Simulation summary

Compound & Case & Method & Remark & Result \\
\hline
polar orthorhombic (Pca21) Hf0.25Zr0.75O2 with Gd on 6.25% of the cation sites and compensating vacancies on 1.56% of the O sites & stress-free, one quasi-random Zr23Hf7Gd2O63 cell, uniform polarization reversal through the tetragonal structure & r²SCAN & not checked against measurements & switching barrier E_b 39.4 meV per formula unit; energy difference between the reversed and initial states at fixed dopant positions 19.6 meV per formula unit; P_s along c (ΔP/2) 46.5 μC/cm2 \\
polar orthorhombic (Pca21) HfO2 with uncompensated vacancies on 1.56% of the O sites & (001) film at 0% biaxial strain, Hf32O63 cell, uniform polarization reversal with oxygen crossing the cation planes, through Pbcm & GGA-PBEsol & not checked against measurements & switching barrier E_b 160.9 meV per formula unit; energy difference between the reversed and initial states at fixed dopant positions 0.0 meV per formula unit; P_s along c (ΔP/2) 67.1 μC/cm2 \\
wurtzite AlN with Zn on 8.33% of the cation sites and Zr on 8.33% of the cation sites & (0001) film at +3% biaxial strain, one quasi-random Al40Zn4Zr4N48 cell, uniform polarization reversal through the layered hexagonal structure & r²SCAN & not checked against measurements & switching barrier E_b 180.4 meV per formula unit; energy difference between the reversed and initial states at fixed dopant positions -2.0 meV per formula unit; P_s along c (ΔP/2) 110.0 μC/cm2 \\
Pca2₁ HfO2:N (3.12% anion-site substitution, 1.56% of O sites vacant for charge compensation) & (001) thin film, ε_biaxial = 0%, Hf32O61N2 supercell, coherent switching by interchange of the polar and spacer layers & r²SCAN+rVV10 & not checked against measurements & switching barrier E_b 75.8 meV per formula unit; energy difference between the reversed and initial states at fixed dopant positions 31.8 meV per formula unit; P_s along c (ΔP/2) 52.0 μC/cm2 \\
wurtzite GaN with Gd on 33.3% of the cation sites & (0001) film at -1% biaxial strain, one quasi-random Ga32Gd16N48 cell, uniform polarization reversal through the layered hexagonal structure & GGA-PBEsol & not checked against measurements & switching barrier E_b 365.8 meV per formula unit; energy difference between the reversed and initial states at fixed dopant positions 1.7 meV per formula unit \\
wurtzite ZnS with 16.7% Ca on the cation sublattice & 0 GPa, one Zn40Ca8S48 quasirandom supercell, lowest of the unconstrained ferroelectric switching paths found, 48 formula units & GGA-PBEsol & not checked against measurements & switching barrier E_b 57.7 meV per formula unit \\
Pca2₁ Hf0.5Zr0.5O2:N (3.12% anion-site substitution, 1.56% of O sites vacant for charge compensation) & (001)-oriented film at 0% epitaxial strain, biaxial, one Hf16Zr16O61N2 special quasirandom structure, uniform switching in which polar layers become spacers and vice versa & r²SCAN & not checked against measurements & switching barrier E_b 63.9 meV per formula unit; energy difference between the reversed and initial states at fixed dopant positions 33.4 meV per formula unit; P_s along c (ΔP/2) 49.7 μC/cm2 \\
wurtzite AlN with 16.7% Zn and 16.7% Si on the cation sublattice & film orientation (0001), biaxial strain -2%, one Al32Zn8Si8N48 SQS, switching path: uniform, via layered hexagonal & HSE06 on r²SCAN+rVV10 geometries & not checked against measurements & switching barrier E_b 632.7 meV per formula unit \\
La,V-codoped polar orthorhombic HfO2 (Pca2₁) with 3.12% La and 3.12% V on the cation sites & σ = 0, one Hf30LaVO64 SQS supercell, coherent polarization reversal with polar/spacer layer exchange & LDA & not checked against measurements; another path to the same state is lower & switching barrier E_b 104.7 meV per formula unit \\
wurtzite GaN with 16.7% Ca and 16.7% Ti on the cation sublattice & film orientation (0001), biaxial strain +2%, one Ga32Ca8Ti8N48 SQS, switching path: uniform, via layered hexagonal & HSE06 on r²SCAN+rVV10 geometries & not checked against measurements & switching barrier E_b 300.8 meV per formula unit \\
wurtzite polymorph of ZnO with Se substituting for 4.17 of every 100 anions & stress-free Zn48O46Se2 supercell, coherent polarization reversal via the layered hexagonal structure & GGA-PBEsol & not checked against measurements & switching barrier E_b 153.0 meV per formula unit; energy difference between the reversed and initial states at fixed dopant positions 0.0 meV per formula unit; P_s along c (ΔP/2) 83.6 μC/cm2 \\
Pca21 HfO2 with N replacing 1.56% of the anions and H replacing 1.56% of the anions & stress: 0, cell: Hf32O62NH, polarization switching: homogeneous, path: via tetragonal & r²SCAN & not checked against measurements & switching barrier E_b 81.3 meV per formula unit; energy difference between the reversed and initial states at fixed dopant positions 3.1 meV per formula unit; P_s along c (ΔP/2) 51.0 μC/cm2 \\
wurtzite polymorph of AlN with P substituting for 2.08 of every 100 anions & Al48PN47 cell relaxed to zero stress, P reversal in 48 f.u., lowest-energy path obtained with no constraints imposed & r²SCAN+rVV10 & not checked against measurements & switching barrier E_b 89.3 meV per formula unit \\
wurtzite ZnO with Ca on 8.33% of the cation sites & (0001) film at +3% biaxial strain, one quasi-random Zn44Ca4O48 cell, uniform polarization reversal through the layered hexagonal structure & HSE06 on r²SCAN+rVV10 geometries & not checked against measurements & switching barrier E_b 128.5 meV per formula unit \\
Mg,Ta-codoped polar orthorhombic HfO2 (Pca2₁) with 3.12% Mg and 6.25% Ta on the cation sites & 0 GPa, one Hf29Ta2MgO64 quasirandom supercell, lowest of the unconstrained ferroelectric switching paths found, 32 formula units & HSE06 on r²SCAN+rVV10 geometries & not checked against measurements & switching barrier E_b 65.6 meV per formula unit \\
polar orthorhombic HfO2 (space group 29) with cation-site Ba at 6.25% and compensating O vacancies on 3.12% of the O sublattice & (001) film with ε_xx = ε_yy = 0% in the film plane, one Hf30Ba2O62 SQS supercell, homogeneous reversal via space group Pbcm, O atoms traversing the cation planes & HSE06 on r²SCAN+rVV10 geometries & not checked against measurements & switching barrier E_b 160.8 meV per formula unit \\
polar orthorhombic (Pca21) HfO2 with Al on 6.25% of the cation sites and W on 3.12% of the cation sites & stress-free, one quasi-random Hf29Al2WO64 cell, uniform polarization reversal with oxygen crossing the cation planes, through Pbcm & GGA-PBEsol & not checked against measurements & switching barrier E_b 164.1 meV per formula unit; energy difference between the reversed and initial states at fixed dopant positions 10.3 meV per formula unit; P_s along c (ΔP/2) 74.2 μC/cm2 \\
polar orthorhombic (Pca21) HfO2 with Sc on 12.5% of the cation sites and compensating vacancies on 3.12% of the O sites & (001) film at 0% biaxial strain, one quasi-random Hf28Sc4O62 cell, lowest unconstrained path found for polarization reversal in 32 formula units & r²SCAN+rVV10 & not checked against measurements; the path passes a structure below both polar states & switching barrier E_b 26.7 meV per formula unit \\
Sr,W-codoped polar orthorhombic HfO2 (Pca2₁) with 6.25% Sr and 6.25% W on the cation sites & fully relaxed, one Hf28Sr2W2O64 SQS, uniform switching through the tetragonal P4_2/nmc structure & r²SCAN & not checked against measurements & switching barrier E_b 30.9 meV per formula unit; energy difference between the reversed and initial states at fixed dopant positions -12.7 meV per formula unit; P_s along c (ΔP/2) 49.1 μC/cm2 \\
wurtzite ZnO with 16.7% Mn on the cation sublattice & 0 GPa, one Zn40Mn8O48 quasirandom supercell, lowest of the unconstrained ferroelectric switching paths found, 48 formula units & HSE06 on r²SCAN+rVV10 geometries & not checked against measurements; a structure has almost no gap, so the k-mesh may be too coarse; an electronic state is unsure & switching barrier E_b 52.4 meV per formula unit \\
wurtzite AlN with Si on 6.25% of the cation sites and compensating vacancies on 2.08% of the cation sites & (0001) film at 0% biaxial strain, one quasi-random Al44Si3N48 cell, uniform polarization reversal through the layered hexagonal structure & HSE06 on r²SCAN+rVV10 geometries & not checked against measurements & switching barrier E_b 404.3 meV per formula unit \\
polar orthorhombic Hf0.25Zr0.75O2 (space group 29) with cation-site La at 6.25% and compensating O vacancies on 1.56% of the O sublattice & stress-free, single Zr23Hf7La2O63 special quasirandom structure, collective polarization reversal through the Pbcm intermediate with oxygen crossing the cation planes & r²SCAN & not checked against measurements & switching barrier E_b 139.4 meV per formula unit; energy difference between the reversed and initial states at fixed dopant positions 5.9 meV per formula unit; P_s along c (ΔP/2) 66.4 μC/cm2 \\
La,P-codoped polar orthorhombic Hf0.5Zr0.5O2 (Pca2₁) with 3.12% La and 3.12% P on the cation sites & 0 GPa, one Hf15Zr15LaPO64 quasirandom supercell, lowest of the unconstrained ferroelectric switching paths found, 32 formula units & GGA-PBEsol & not checked against measurements; its saddle is one of uniform reversal & switching barrier E_b 24.1 meV per formula unit \\
wurtzite AlN with 8.33% Zn and 8.33% Hf on the cation sublattice & film orientation (0001), biaxial strain +1%, one Al40Zn4Hf4N48 SQS, switching path: uniform, via layered hexagonal & HSE06 on r²SCAN+rVV10 geometries & not checked against measurements & switching barrier E_b 292.7 meV per formula unit \\